According to PBEsol, Sn2Ge3C in P3m1 has a formation energy of 0.41 eV atom⁻¹.

According to MACE-MPA-0 (machine-learned potential), LaFe2Sn in P6_3/mmc, No. 194 (remark: without LO-TO splitting) has a highest optical phonon frequency at Γ of 225 cm^-1.

According to HLE16, AgNiI4 in C2, No. 5 has a magnetization M of 0.00 μB/atom.

According to rev-vdW-DF2, Hf3S5Se in Cm has a volume per atom of 22.5 Å3/atom.